With HSE06 hybrid DFT, we obtain for the scandium bismuth oxide ScBiO4 (#13) a theoretical minimum direct band gap of 2.821 eV.